1. bare InP(110), O atom (bonded to H and C) of intact adsorbed HCOOH, coverage 0.68 per nm²: r2SCAN ΔSCF on r2SCAN+rVV10 geometries (remark: not checked against measurements; less sure, as electrons probably drifted into a level that the hole pulls down) core-level O 1s binding-energy shift (relative to O bonded to H and C in gaseous HCOOH) -1.92 eV, final-state (screening) part of the O 1s shift (relative to O bonded to H and C in gaseous HCOOH) -2.55 eV
2. bare Ge(100), with buckled dimers (p(2×2)), O atom (bonded to C, and to Ge of the surface) of intact adsorbed EtCOOH, coverage 0.78 per nm²: r2SCAN ΔSCF on r2SCAN+rVV10 geometries (remark: not checked against measurements; less sure, as electrons probably drifted into a level that the hole pulls down) core-level O 1s binding-energy shift (relative to O bonded to C in gaseous EtCOOH) -0.19 eV, final-state (screening) part of the O 1s shift (relative to O bonded to C in gaseous EtCOOH) -2.56 eV
3. Ga-Zn-O in the amorphous phase (Ga:Zn at. ratio 1:1), O atom (neighbours Ga at 1.93 Å (which has 4 O), Ga at 1.94 Å (4 O), Ga at 1.97 Å (4 O), Zn at 2.20 Å (4 O); 1.89 Å from the defect) at an O vacancy (charge +2; the missing O was bonded to 2 Ga and 1 Zn; nearest metals Ga at 1.7 Å, Ga at 2.0 Å, Zn at 2.3 Å, Ga at 2.6 Å and Ga at 2.7 Å): LAK ΔSCF on r2SCAN geometries (remark: not checked against measurements; a learned potential made the glass; without the cell's charged background, about 0.2 eV higher per unit of positive charge) core-level O 1s binding-energy shift (relative to its element's mean in the defect-free film) 1.08 eV
4. a-ZrO₂/a-Al₂O₃ stack, O atom (bonded to 3 Zr at 2.06 to 2.11 Å; 3.5 Å from the defect's centre; 4.9 Å into the amorphous ZrO2 from the interface) at interstitial H (charge +1; 5.1 Å into the amorphous ZrO2 from the interface) in a stack: HSE06 ΔSCF (remark: atoms' shifts narrowly missed their lab check; one small model of the interface; includes a wider rearrangement of the stack) core-level O 1s binding-energy shift (relative to the same atom without the defect) 0.05 eV
5. a-HfO₂/a-InGaZnO₄ stack, O atom (bonded to 4 Hf at 2.20 to 2.46 Å; 1.3 Å from the defect's centre; 3.0 Å into the amorphous HfO2 from the interface) at an O vacancy (charge +2; 3.7 Å into the amorphous HfO2 from the interface) in a stack: r2SCAN ΔSCF on HSE06 geometries (remark: atoms' shifts narrowly missed their lab check; one small model of the interface; includes a wider rearrangement of the stack) core-level O 1s binding-energy shift (relative to the mean line inside the amorphous HfO2 without the defect) 1.01 eV
6. Ge(001)–Al₂O₃ interface, O atom (bonded to 1 Ge at 1.84 Å and 2 Al at 1.85 to 1.92 Å; 1.8 Å from the defect's centre; 1.5 Å into the amorphous Al2O3 from the interface) at a Ge dangling bond (backed by three Ge) (charge +1; 0.3 Å into the Ge from the interface) in a stack: r2SCAN ΔSCF on HSE06 geometries (remark: atoms' shifts narrowly missed their lab check; one small model of the interface; includes a wider rearrangement of the stack) core-level O 1s binding-energy shift (relative to the same atom without the defect) 2.09 eV
7. HfO2/SiO2 on Si(001), O atom (bonded to 1 Si at 1.61 Å and 2 Hf at 2.15 to 2.32 Å; 3.3 Å from the defect's centre; 0.4 Å into the amorphous HfO2 from the SiO2/HfO2 interface nearest the channel's lower face) at Si on Hf's site (charge 0; 1.9 Å into the amorphous HfO2 from the SiO2/HfO2 interface nearest the channel's lower face) in a stack: HSE06 ΔSCF (remark: atoms' shifts narrowly missed their lab check; one small model of the interface; includes a wider rearrangement of the stack) core-level O 1s binding-energy shift (relative to the same atom without the defect) -0.81 eV
8. HfO2 on Si(001), O atom (bonded to 3 Hf at 2.00 to 2.12 Å; 2.6 Å from the defect's centre; 3.8 Å into the amorphous HfO2 from the interface) at an O vacancy (charge 0; 3.2 Å into the amorphous HfO2 from the interface) in a stack: HSE06 ΔSCF (remark: atoms' shifts narrowly missed their lab check; one small model of the interface) core-level O 1s binding-energy shift (relative to the same atom without the defect) -0.04 eV
9. monoclinic HfO₂ in P2₁/c, #14, Ca_Hf-Cuᵢ pair, charge -1, atom: O with 1 Cu at 1.97 Å, 2 Hf at 2.04 to 2.10 Å and 1 Ca at 2.30 Å, 2.0 Å from the defect: HSE06 ΔSCF on r2SCAN geometries (remark: such values missed their lab check) core-level O 1s binding-energy shift (relative to the same site in the perfect crystal) -0.36 eV, core-level O 1s binding-energy shift (relative to the mean over O's sites in the perfect crystal) -0.61 eV
10. amorphous oxide with a metal composition of In:Ga:Zn = 1:4:1, O atom (of a hydroxyl; neighbours Ga at 2.08 Å (which has 5 O), Ga at 2.12 Å (5 O), In at 2.28 Å (3 O); H at 0.974 Å; 0.97 Å from the defect) at interstitial H (charge -1; as a hydroxyl; nearest metals Ga at 2.4 Å, Ga at 2.5 Å, In at 2.5 Å, Ga at 3.3 Å and Ga at 3.5 Å): LAK ΔSCF on r2SCAN geometries (remark: a learned potential made the glass; the structure isn't a minimum in HSE06; metals trap two of the electrons, and in HSE06 such forms are almost never as stable as charge +1; includes a lasting rearrangement of the glass; without the cell's charged background, about 0.2 eV higher per unit of positive charge) core-level O 1s binding-energy shift (relative to its element's mean in the defect-free film) 1.43 eV
11. amorphous oxide with a metal composition of In:Ga:Zn = 2:3:1, O atom (neighbours Ga at 1.84 Å (which has 4 O), Ga at 1.87 Å (4 O), In at 2.17 Å (5 O); 2.86 Å from the defect) at an O vacancy (charge +2; the missing O was bonded to 2 Ga and 1 Zn; nearest metals Zn at 2.2 Å, In at 2.5 Å, Ga at 2.7 Å, Ga at 3.0 Å and Zn at 3.2 Å): r2SCAN ΔSCF (remark: not checked against measurements; a learned potential made the glass; without the cell's charged background, about 0.2 eV higher per unit of positive charge) core-level O 1s binding-energy shift (relative to its element's mean in the defect-free film) 1.34 eV
12. ZrO₂/SiO₂ bilayer on (001) silicon, O atom (bonded to 2 Si at 1.65 to 1.66 Å with an angle of 144°; 6.9 Å from the defect's centre; 0.1 Å into the Si from the Si/SiO2 interface at the channel's upper face) at interstitial H (charge -1; 2.7 Å into the amorphous SiO2 from the SiO2/ZrO2 interface nearest the channel's upper face) in a stack: r2SCAN ΔSCF on HSE06 geometries (remark: atoms' shifts narrowly missed their lab check; one small model of the interface; includes this model's interface dipole) core-level O 1s binding-energy shift (relative to the mean line inside the amorphous SiO2 on the channel's upper face without the defect) -1.03 eV
13. hydroxylated (0001) surface of hexagonal La₂O₃ with 10.0 OH groups per nm², O atom (in C5H7O2; bonded to C, and to 2 La of the surface) of reacted acetylacetone (enol) (split into C5H7O2 (on La) and H (on O)), 0.83 nm⁻² coverage: PBEsol ΔSCF on r2SCAN+rVV10 geometries (remark: not checked against measurements; one of several forms of this termination; the surface is metastable, as it has a lower form; other products may be lower; a little less sure, as it converged slowly) core-level O 1s binding-energy shift (relative to O bonded to C in gaseous Hacac) -1.98 eV
14. Ga-Zn-O in the amorphous phase (Ga:Zn at. ratio 1:5), O atom (neighbours Ga at 1.90 Å (which has 4 O), Ga at 2.02 Å (5 O), Zn at 2.06 Å (4 O), Zn at 2.12 Å (4 O); 3.36 Å from the defect) at an O vacancy (charge +2; the missing O was bonded to 1 Ga and 2 Zn; nearest metals Zn at 1.8 Å, Zn at 1.8 Å, Ga at 2.9 Å, Zn at 3.1 Å and Zn at 3.5 Å): HSE06 ΔSCF on r2SCAN geometries (remark: not checked against measurements; a learned potential made the glass; without the cell's charged background, about 0.2 eV higher per unit of positive charge) core-level O 1s binding-energy shift (relative to its element's mean in the defect-free film) 0.54 eV
15. clean Cu₂O(111), O atom (in C13H17HfO; bonded to C and Hf) of reacted Hf(MeCp)2Me(OMe) (split into C13H17HfO (on O) and CH3 (on Cu)), 0.81 nm⁻² coverage: PBEsol ΔSCF on r2SCAN+rVV10 geometries (remark: not checked against measurements; another termination may be more stable; the surface is metastable, as it has a lower form; includes a rearrangement of the slab; other products may be lower; less sure, as electrons probably drifted into a level that the hole pulls down) core-level O 1s binding-energy shift (relative to O bonded to C and Hf in gaseous Hf(MeCp)2Me(OMe)) -0.14 eV
16. Ge(001)–GeO₂ interface, O atom (bonded to 2 Ge at 1.74 to 1.76 Å with an angle of 135°; 2.2 Å from the defect's centre; 0.2 Å into the amorphous GeO2 from the interface) at an O vacancy (charge 0; 0.9 Å into the Ge from the interface) in a stack: PBEsol ΔSCF on HSE06 geometries (remark: atoms' shifts narrowly missed their lab check; one small model of the interface) core-level O 1s binding-energy shift (relative to the same atom without the defect) -0.01 eV, initial-state part of the O 1s shift (relative to the same atom without the defect) 0.15 eV, final-state (screening) part of the O 1s shift (relative to the same atom without the defect) -0.16 eV
17. a-HfO₂/a-InGa₃Zn₂O₈ stack, O atom (bonded to 1 H at 0.98 Å and 2 Hf at 2.11 to 2.18 Å; bonded to the added H; 5.2 Å into the amorphous HfO2 from the interface) at interstitial H (charge +1; 5.7 Å into the amorphous HfO2 from the interface) in a stack: PBEsol ΔSCF on HSE06 geometries (remark: atoms' shifts narrowly missed their lab check; one small model of the interface; includes a wider rearrangement of the stack) core-level O 1s binding-energy shift (relative to the same atom without the defect) 1.50 eV, initial-state part of the O 1s shift (relative to the same atom without the defect) 0.78 eV, final-state (screening) part of the O 1s shift (relative to the same atom without the defect) 0.72 eV
18. monoclinic HfO2(001) on amorphous SiO2, O atom (bonded to 2 Hf at 1.90 to 1.94 Å with an angle of 137°; 2.7 Å from the defect's centre; 0.9 Å into the monoclinic HfO2 from the interface) at an O vacancy (charge 0; 3.5 Å into the monoclinic HfO2 from the interface) in a stack: HSE06 ΔSCF (remark: atoms' shifts narrowly missed their lab check; one small model of the interface) core-level O 1s binding-energy shift (relative to the same atom without the defect) -0.06 eV
19. c-BN, O_N-S_N pair, charge 0, atom: O with 3 B at 1.46 to 1.58 Å, part of the defect: r2SCAN ΔSCF (remark: such values missed their lab check) core-level O 1s binding-energy shift (relative to O on N's site at charge +1) -2.42 eV, initial-state part of the O 1s shift (relative to O on N's site at charge +1) -2.78 eV, final-state (screening) part of the O 1s shift (relative to O on N's site at charge +1) 0.36 eV
20. In-Ga-O in the amorphous phase (In:Ga at. ratio 3:1), O atom (neighbours Ga at 1.96 Å (which has 4 O), In at 2.07 Å (5 O), In at 2.08 Å (5 O); 3.62 Å from the defect) at interstitial H (charge -1; as H on metal; nearest metals Ga at 1.7 Å, In at 2.3 Å, Ga at 2.9 Å, Ga at 3.2 Å and In at 3.3 Å): r2SCAN ΔSCF (remark: not checked against measurements; a learned potential made the glass; usually not the lowest form at this charge; without the cell's charged background, about 0.2 eV higher per unit of positive charge) core-level O 1s binding-energy shift (relative to its element's mean in the defect-free film) -0.58 eV
21. Hf₀.₅Zr₀.₅O₂/SiO₂ bilayer on (001) silicon, O atom (bonded to 3 Zr at 2.04 to 2.48 Å and 1 Hf at 2.07 Å; 0.2 Å from the defect's centre; 2.7 Å into the amorphous Hf0.5Zr0.5O2 from the SiO2/Hf0.5Zr0.5O2 interface nearest the channel's lower face) at an O vacancy (charge +2; 2.8 Å into the amorphous Hf0.5Zr0.5O2 from the SiO2/Hf0.5Zr0.5O2 interface nearest the channel's lower face) in a stack: HSE06 ΔSCF (remark: atoms' shifts narrowly missed their lab check; one small model of the interface; atoms move off their sites; the defect has rebonded away from its first site; a final state kept from drawing electrons into an empty level; includes this model's interface dipole) core-level O 1s binding-energy shift (relative to the mean line inside the amorphous SiO2 on the channel's upper face without the defect) -0.53 eV
22. Si(001)–Al₂O₃ interface, O atom (bonded to 1 Si at 1.67 Å and 1 Al at 1.85 Å with an angle of 134°; 3.7 Å from the defect's centre; 0.2 Å into the amorphous Al2O3 from the interface) at interstitial H (charge -1; 0.9 Å into the Si from the interface) in a stack: PBEsol ΔSCF on HSE06 geometries (remark: atoms' shifts narrowly missed their lab check; one small model of the interface) core-level O 1s binding-energy shift (relative to the same atom without the defect) -1.52 eV, initial-state part of the O 1s shift (relative to the same atom without the defect) -1.41 eV, final-state (screening) part of the O 1s shift (relative to the same atom without the defect) -0.11 eV
23. cubic Y₂O₃, Si_Y-Hᵢ pair, charge 0, on the Y site with 6 O at 2.28 Å, atom: O with 3 Y at 2.12 to 2.20 Å, 2.5 Å from the defect: PBEsol ΔSCF on r2SCAN geometries (remark: such values missed their lab check) core-level O 1s binding-energy shift (relative to the perfect crystal) -0.63 eV
24. SiO2 on Si0.75Ge0.25(110) strained to Si, O atom (bonded to 2 Si at 1.63 to 1.64 Å with an angle of 125°; 2.5 Å from the defect's centre; 1.1 Å into the amorphous SiO2 from the interface) at interstitial H (charge +1; 1.4 Å into the Si0.75Ge0.25 from the interface) in a stack: HSE06 ΔSCF (remark: atoms' shifts narrowly missed their lab check; one small model of the interface) core-level O 1s binding-energy shift (relative to the mean line inside the amorphous SiO2 without the defect) -0.30 eV